* half-Heusler ZrIrAs(110) surface: r²SCAN γ_surf 1.81 J/m^2
* PtGaAl(0001) surface (space group R-3m): r²SCAN γ_surf 0.93 J/m^2
* Hg2NbVO6(10-1) surface (space group P1): r2SCAN+rVV10 γ_surf 0.59 J/m^2
* NbMoO4 (space group P2/c), (110) surface: r²SCAN γ_surf 1.47 J/m^2